Simulation summary

Within MACE-MPA-0 (machine-learned potential), AlCoIrTi (space group No. 99) is found to have a shear modulus (Hill average) of 80.41 GPa, a Young's modulus (Hill average) of 213.7 GPa, an elastic constant C11 of 268.5 GPa, an elastic constant C12 of 188.3 GPa, an elastic constant C13 of 165.1 GPa and an elastic constant C33 of 299.0 GPa.

A neutral Os_i center in Os2YSi2 (space group No. 139) (25-site supercell, all Δμ = 0 relative to the elemental phases) was studied in MACE-MPA-0 (machine-learned potential) (remark: doubtful), where its defect formation energy equals 3.32 eV.